Simulation summary

Formula; Space group; System; Method; Work function [eV]
ZrTaS₄; P2/m, No. 10; freestanding sheet, 1 layer; DFT-LDA; 5.52